Calculated properties

A neutral Pt vacancy in TiMo5PtAl (space group Pmm2) (32-atom cell, from the pure elements) was studied in SevenNet-0 (machine-learned potential), where its energy of formation equals 3.2 eV.
Within HSE06 hybrid DFT, a neutral Al vacancy (next to 2 As and 2 Sb) in Ga3Al3As2Sb4 (space group Pmm2) (24-atom cell, from the pure elements) (remark: doubtful: it includes the strain energy of another functional's geometry) is found to have an energy of formation of 3.3 eV.
Within PET-OMat-S (machine-learned potential), a neutral Si-on-Fe antisite in Fe2Co5Si (space group Pbam) (32-atom cell, from the pure elements) is found to have an energy of formation of -1.2 eV.
Within r2SCAN+rVV10, the neutral point defect V_S (next to 3 Zr) in trigonal ZrMoS2Te2 (space group P3m1) (24-atom simulation cell, with respect to the elemental phases) is found to have an energy of formation of 3.5 eV.
A neutral Zn-on-Cd antisite in CdZn3S3Se (space group Amm2) (32-atom cell, from the pure elements) was studied in DFT-LDA (remark: doubtful: it includes the strain energy of another functional's geometry), where its energy of formation equals -0.3 eV.
The neutral point defect V_Ca in tetragonal CaIn2Bi (space group P4/mmm) (32-atom simulation cell, with respect to the elemental phases) was studied in r2SCAN meta-GGA (remark: doubtful), where its energy of formation equals 2.1 eV.
A neutral Ir vacancy in Ta7Ir (space group Pm-3) (32-atom cell, Ta-rich) was studied in GGA-PBEsol, where its energy of formation equals 4.2 eV.
Within r2SCAN meta-GGA, a neutral N vacancy (next to 3 Mg and 3 Nb) in Mg4ZrNb3N8 (space group R-3m) (32-atom cell, from the pure elements) is found to have an energy of formation of 3.1 eV.
Within PET-OMAD-S (machine-learned potential), the neutral point defect V_Cu (13-fold site) in tetragonal TaCu3 (space group P4/mmm) (32-atom host supercell, Cu-rich regime) is found to have an energy of formation of 1.4 eV.
Within HSE06 hybrid DFT, a neutral Cu-on-Pt antisite (4-fold site) in Ba2Pt3CuGe4 (space group P-4m2) (30-atom cell, from the pure elements) (remark: doubtful: it includes the strain energy of another functional's geometry) is found to have an energy of formation of 1.2 eV.
Within SevenNet-l3i5 (machine-learned potential), the neutral point defect V_Zn in orthorhombic Sc2ZnAl3 (space group Pmm2) (36-atom simulation cell, with respect to the elemental phases) is found to have an energy of formation of 1.6 eV.
The neutral point defect V_Te in monoclinic ZrTeSe4 (space group C2/m) (36-atom simulation cell, with respect to the elemental phases) was studied in DFT-LDA (remark: doubtful: it includes the strain energy of another functional's geometry), where its energy of formation equals 1.4 eV.
Within rVV10, neutral titanium on the iodine site in TiBr2I (space group No. 40) (32-atom supercell, elemental reference states) is found to have an energy of formation of 2.9 eV.
Within GGA-PBEsol, the neutral point defect V_N (site 1 of 2) in rhombohedral Hf5Al2N3 (space group R-3m) (40-atom simulation cell, with respect to the elemental phases) is found to have an energy of formation of 4.8 eV.
Within HSE06 hybrid DFT, the neutral point defect v_V (8-fold site) in tetragonal V8Ni (space group I4/mmm) (27-atom host supercell, V-rich regime) (remark: doubtful: it includes the strain energy of another functional's geometry) is found to have an energy of formation of 2.9 eV.
Within r2SCAN meta-GGA, the neutral point defect V_Ni in tetragonal Ta2FeIr2NiZn2 (space group P-4m2) (32-atom simulation cell, with respect to the elemental phases) (remark: doubtful: it includes the strain energy of another functional's geometry) is found to have an energy of formation of 1.6 eV.